Computed values

Q: What does PBEsol give for N6Sc5Ta [C2/m, monoclinic]?
A: The density is 6.23 g/cm³, the energy above competing phases is 1 meV/atom and the states at Fermi level is 0.19 per eV per atom.

Q: What does r2SCAN give for Ti3W(PO4)6 [R3]?
A: The net magnetic moment is 0.0 μB/atom.

Q: What does r2SCAN give for a neutral missing oxygen atom in BeGa2O7Sm2 [P-421m, tetragonal] (remark: 4f moments left out)?
A: The change of the net moment by a vacancy is 0.00 μB.

Task: estimate the r²SCAN+rVV10 result for a Cs2Mg3P4Sn(0 0 1) slab [Ibam, orthorhombic].
Answer: ionization energy 2.4 eV